When CFe2Ho2Si2 [C2/m, no. 12] is calculated with r²SCAN, the Ho-5d N(EF) per eV per Ho atom is 0.32, the Fe-3d N(EF) per eV per Fe atom is 0.56, the Si-3p N(EF) per eV per Si atom is 0.14 and the C-2p N(EF) per eV per C atom is 0.089.
We ran r²SCAN on CaRhAuGa2 intermetallic [P4/nmm, no. 129] and found that its unscreened intraband plasma energy is 4.98 eV, its lowest bare plasma energy over all polarisations is 3.85 eV, its lowest plasmon excitation energy is 12.09 eV, its −ε1/ε2 at 633 nm is 0.66, its absorptance averaged over the solar spectrum in the opaque limit is 31 % and its daylight transmittance of a 10 nm film is 31 %.
When La3CuSnS7 (lanthanum copper tin sulfide) [P6_3, no. 173] is calculated with r²SCAN, the elastic constant C11 is 108 GPa, the elastic constant C12 is 34.4 GPa, the elastic constant C13 is 47.7 GPa, the elastic constant C33 is 60.0 GPa and the elastic constant C44 is 32.8 GPa.
When AuIn2Te (gold indium telluride) [Pmn2_1, no. 31] is calculated with r²SCAN+rVV10, the real part of the relative permittivity at 633 nm is -0.25 and the imaginary part of the dielectric function at 633 nm is 23.
We ran r²SCAN on CoCu2GeSe4 [I-4, no. 82] and found that its Curie–Weiss θ is -141 K.
When CoZnSb [F-43m] is calculated with r²SCAN, the K0 is 121 GPa.
When CaPuO4 (calcium plutonium oxide) [R-3m, no. 166] is calculated with r²SCAN, the V/N is 12.6 Å³/atom.
We ran r²SCAN+U on Rb3NiNp2O9 (rubidium nickel neptunium oxide) [P-3m1, no. 164] and found that its ΔEf is -2.46 eV/atom.
We ran r²SCAN on Nb4NiRh4 intermetallic [I4/mmm, no. 139] and found that its reflectance at a wavelength of 450 nm is 62 %, its reflectance at a wavelength of 550 nm is 61 %, its reflectance at a wavelength of 633 nm is 60 % and its reflectance at a wavelength of 650 nm is 60 %.
When KSrScBr6 [P-31c] is calculated with r²SCAN+rVV10, the Bader partial charge averaged over K sites is 0.86 e, the Bader partial charge averaged over Sr sites is 1.59 e, the Bader partial charge averaged over Sc sites is 1.94 e and the Bader partial charge averaged over Br sites is -0.73 e.
We ran r²SCAN on CaGeIrO5 [C2/c, no. 15] and found that its average electron effective mass is 0.51 m_e.
We ran r²SCAN on YMg2Al [P4/mmm] (remark: metallic, and in good metals electrons carry most of the heat) and found that its ratio of bulk to shear moduli (K/G) is 1.70, its longitudinal wave velocity is 5.64 km s⁻¹, its speed of sound (transverse waves) is 3.24 km s⁻¹, its average sound speed v_avg is 3.60 km s⁻¹, its T_Debye is 377 K and its minimum lattice thermal conductivity is 0.84 W m⁻¹ K⁻¹.
We ran r²SCAN+U+rVV10 on Cs3Cu2MnBr9 (cesium copper manganese bromide) [P-3m1, no. 164] and found that its total magnetic moment per atom is 0.20 μB per atom.
When Y2AgGe3 [Fmmm] is calculated with r²SCAN, the density of states at the Fermi energy is 0.25 per eV per atom.
We ran r²SCAN on ScCo2IrB (scandium cobalt iridium boride) [P4/mmm, no. 123] and found that its Im ε_inter at ħω = 3 eV is 16 and its Im ε_inter at ħω = 5 eV is 9.0.
We ran r²SCAN+rVV10 on ClSe2Tl5 [P4/ncc, no. 130] and found that its Bader partial charge averaged over Tl sites is 0.50 e, its Bader partial charge averaged over Se sites is -0.89 e and its Bader partial charge averaged over Cl sites is -0.73 e.
When Rb3ZnO3 (rubidium zinc oxide) [C2/m, no. 12] is calculated with HSE06, the calculated E_gap is 0.96 eV.
We ran r²SCAN+rVV10 on Cs2AgAlSb2 (cesium silver aluminum antimonide) [Ibam, no. 72] and found that its electron DOS effective mass is 0.51 m_e, its effective conduction band density of states (300 K) is 9.2e+18 cm⁻³, its energy separation to the next conduction band is 0.97 eV, its mh is 0.50 m_e, its effective hole mass for density of states calculations is 0.71 m_e and its valence band effective density of states Nv at room temperature is 1.5e+19 cm⁻³.
We ran r²SCAN on Y2ScZn2 intermetallic [P4/mbm, no. 127] and found that its elastic constant C11 is 94.5 GPa, its elastic constant C12 is 58.0 GPa, its elastic constant C13 is 43.6 GPa, its elastic constant C33 is 93.9 GPa, its elastic constant C44 is 34.2 GPa and its elastic constant C66 is 43.9 GPa.
When Na2PuHfS4 (sodium plutonium hafnium sulfide) [P2/m, no. 10] is calculated with r²SCAN, the first-neighbor distance r(Hf–S) is 2.57 Å, the first-neighbor distance r(Pu–S) is 2.78 Å and the first-neighbor distance r(Na–S) is 2.80 Å.
We ran r²SCAN on Mg4Pt5Ga intermetallic [P4/mmm, no. 123] and found that its elastic constant C11 is 217 GPa, its elastic constant C12 is 96.7 GPa, its elastic constant C13 is 124 GPa, its elastic constant C33 is 180 GPa, its elastic constant C44 is 80.8 GPa and its elastic constant C66 is 63.7 GPa.
When NaAgHg2Cl6 (sodium silver mercury chloride) [C2/c, no. 15] is calculated with r²SCAN+rVV10, the E_hull is 40 meV/atom, the cohesive energy of the solid is 2.40 eV/atom, the ρ_calc is 4.78 g/cm^3 and the formation energy per atom including spin-orbit coupling is -1.026 eV/atom.
When Sr3PuO6 [R-3] is calculated with r²SCAN shifted to the HSE06 gap, the long-wavelength index of refraction is 1.90, the electronic part of the relative permittivity (εel) is 3.61, the refractive index at 589 nm is 1.95, the birefringence Δn at long wavelengths is 0.036, the refractive-index anisotropy at 589 nm is 0.044 and the νd is 23.
We ran r²SCAN on CaMn2Si2C [P4/mmm] and found that its worst-axis ρ0λ is 56.0 ×10⁻¹⁶ Ω m².
When Ag2GaCl6 [C2/c] is calculated with r²SCAN+rVV10, the Ag-4d N(EF) per eV per Ag atom is 0.64, the Ga-4s N(EF) per eV per Ga atom is 0.002, the Ga-4p N(EF) per eV per Ga atom is 0.007 and the Cl-3p N(EF) per eV per Cl atom is 0.30.
When Cl2F2NiTl2 [C2/m, no. 12] is calculated with r²SCAN+U+rVV10, the first-neighbor distance r(Ni–F) is 1.97 Å, the first-neighbor distance r(Ni–Cl) is 2.45 Å and the first-neighbor distance r(Tl–F) is 2.57 Å.
When LaMoO4 (lanthanum molybdenum oxide) [Cmcm, no. 63] is calculated with r²SCAN+U, the elastic constant C11 is 221 GPa, the elastic constant C12 is 31.8 GPa, the elastic constant C13 is 45.4 GPa, the elastic constant C22 is 146 GPa, the elastic constant C23 is 72.1 GPa and the elastic constant C33 is 106 GPa.
We ran HSE06 on P4O7 [P21/c] and found that its calculated E_gap is 5.15 eV.
We ran r²SCAN on Cr2Mn21C6 (chromium manganese carbide) [P1, no. 1] and found that its elastic shear modulus is 98.4 GPa, its Young modulus is 235 GPa, its ν is 0.19, its ρ_calc is 7.19 g/cm^3, its incompressibility K is 127 GPa and its universal anisotropy index A^U is 0.04.
When KLiPa2S6 (potassium lithium protactinium sulfide) [R3, no. 146] is calculated with r²SCAN+rVV10, the mh* (ab plane) is 3.9 m_e and the hole eff. mass (c direction) is 2.0 m_e.
When Cl8CrGe2Rb [P-3, no. 147] is calculated with r²SCAN+U+rVV10, the ΔEf is -1.28 eV/atom.
When NaPaI4 (sodium protactinium iodide) [C2/m, no. 12] is calculated with r²SCAN+rVV10, the average electron effective mass is 2.80 m_e.